Computed values

According to PET-MAD-S 1.6 (machine-learned potential), NaSnBi (P6₃mc) has a K_0 of 23 GPa.
According to PET-OMat-S (machine-learned potential), ordered Cd₀.₂₅Mg₀.₅Zn₀.₂₅Te (Pmm2) has a formation energy from the elements of -0.67 eV per atom.
At the PET-OMat-S (machine-learned potential) level, NiZn2In (P63/mmc) shows a V/N of 16.1 Å³/atom.
According to r2SCAN, Cu₂CrGeSe₄ (I4̄2m) (biaxially strained by -3% in the (001) plane) has a near-Fermi-level density of states (DOS, window half-width ≈ 0.2 eV) of 0.443 states/eV per atom, an electron spin polarization in an energy window around E_F of 62.91 % and a largest local magnetic moment (spin contribution) of 3.602 μ_B.
According to PET-OMat-S (machine-learned potential), ordered In₀.₅Ga₀.₃₇₅Al₀.₁₂₅As (P4̄m2) has a V/N of 26.6 Å³/atom.
At the PBEsol level, alpha-TeO₂ (uniaxial strain ε = -2% along [001]) shows a strain energy of 2.523 meV per atom and a longitudinal stress in uniaxial tension (+) or compression (−) of -2.773 GPa.
At the PBEsol level, Fe₂CoNi (P4/mmm) (biaxially strained by -3% in the (110) plane) shows a magnetic moment of 1.90 μB/atom.
According to PBEsol, VCr₇ (P4/mmm) has a V/N of 11.3 Å³/atom.